Computed values

Formula	Space group	System	Functional	Calculated band gap [eV]
Bi1 In1 O1 S2	P4/nmm, #129	-	HSE06+D3(BJ)	1.75
Lu1 O3 Sc1	R3m, #160	-	DFT-PBEsol	2.86
Lu2 S1 Se2	Immm, #71	-2% uniaxial strain along [001]	DFT-r2SCAN	1.31
Co5 Ge1	Cmmm, #65	-	DFT (LDA)	0.00
Bi2 O6 Pb1 Zr1	R3, #146	-	r2SCANh	3.31
ordered InAs0.25Sb0.75	I-42m, #121	on the lattice of Ga4AsSb3	DFT-HSE06	1.23
Au2 Se2 Sr1	C2/c, #15	-	mTASK	1.39
Cs1 Cu2 F6 Rb1	I422, #97	at 6 GPa	DFT-HSE06	0.00